Simulation summary

## Au₃Ag₄In₂ in C2/m
r2SCAN results
volume per atom: 18.3 A^3/atom

## Si₄C in I4₁/amd
r2SCAN results
E_f: 0.24 eV atom⁻¹

## (010) CaGa₄ surface in C2/m, 6.1 Å thick
r2SCAN results
N(E) within ~0.2 eV of EF: 0.274 states/eV per atom

## TaMo₁₅ in Pm3̄m, neutral Ta-on-Mo antisite (site 1 of 4), 32-atom supercell
r2SCAN results
mean outward displacement of first-shell atoms from the defect site: 0.023 Å
maximum displacement of a host atom from its unrelaxed position: 0.023 Å

## Ti₃Hf₂C₂N₃ in R3̄m, W substituting for Hf, site fraction 1/8
HSE06 results
ΔE_sub: 2.83 eV

## CrCo5, (100) film, about 7 Å thick ({110} on the underlying cubic axes), with Fe for the outermost Co
LDA results
remark: doubtful
N(E) within ~0.2 eV of EF: 1.422 states/eV per atom
spin polarisation of the electronic states near the Fermi level: -40.52 %
maximum site-projected spin moment: 2.498 μB

## Ir2ZnAl in Fm-3m, (110) surface, 10.6 Å film
HISS+SOC results
remark: doubtful
N(E) within ~0.2 eV of EF: 0.281 states/eV per atom

## Bi₈Te₃ in R3̄m
rVV10 results
bulk modulus B0: 34 GPa

## Sc4CS3 in I4/mmm
r²SCAN+D3(BJ) results
remark: doubtful: it includes the strain energy of another functional's geometry
E_f: -1.92 eV atom⁻¹

## ordered Ba₀.₅Sr₀.₅Ge in Pmc2₁, neutral vacant Ba site, 32-atom supercell, referenced to the pure elements
HSE06 results
remark: doubtful: it includes the strain energy of another functional's geometry
E_f: 2.14 eV

## YPd₄Ga₈ in I4/mmm
r2SCAN results
a: 8.739 Å
lattice parameter c: 5.528 Å

## Ti₃Co₅ in Pbam
r²SCAN+rVV10 results
N(E) within ~0.4 eV of EF: 0.682 states/eV per atom
spin polarisation of the electronic states near the Fermi level: -6.52 %
maximum site-projected spin moment: 1.523 μB

## PdAu₃ in Pmm2, neutral H interstitial defect, palladium-rich, 32 atoms/cell
optPBE-vdW results
remark: doubtful: it includes the strain energy of another functional's geometry
E_f: 0.41 eV

## (001) CoTi₂S₄ surface in C2/m, 15.3 Å thick
HSE06 results
N(E) within ~0.2 eV of EF: 0.382 states/eV per atom

## RbLi2F3 in Immm, (100) surface, 7.7 Å film
HSE06 results
calculated Eg (direct): 7.585 eV

## (101) Nb₄Sn₃ surface in I4/mmm, 10.6 Å thick
PET-OMat-S (machine-learned potential) results
specific surface energy: 1.56 J m⁻²

## Sc4SbTe3S in Cm
r2SCAN results
volume per atom: 26.1 A^3/atom

## LaRhAgGa₂ in P4/nmm
PBEsol results
bulk modulus B0: 99 GPa

## MgIn2VO6 in R3, neutral In vacancy (site 2 of 2), 40-atom cell, from the pure elements
PBEsol results
E_f: 1.34 eV

## Cd₇SSe₂Te₄ in Cm, Mn substituting for Cd (site 4 of 7), site fraction 1/14
r2SCAN results
a: 32.04 Å
unit-cell parameter b: 4.471 Å
lattice parameter c: 6.273 Å
average bond length at the dopant site (4 nearest neighbors): 2.586 Å
change in average atomic volume: -0.955 %

## ordered Ir₂Te₂.₂₅S₀.₇₅ in P1
PBEsol results
enthalpy of mixing ΔH_mix from the Pbcn end members Ir₂S₃ and Ir₂Te₃: 107.1 meV atom⁻¹

## MgZrPd in P31m, neutral Mg-on-Pd antisite (6-fold site), 27-atom supercell, referenced to the pure elements
PBEsol results
E_f: 2.36 eV

## (001) RhNi₄ surface in I4/mmm, 8.7 Å thick
PBEsol+DMFT results
largest long-lived d-shell local moment in the paramagnetic state: 0.809 μB
largest instantaneous d-shell magnetic moment: 1.264 μB
quasi-particle mass in units of the bare band mass: 5.898

## (112̄0) CuAlF₆ surface in R3̄, 7.3 Å thick
PBEsol results
specific surface energy: 0.66 J m⁻²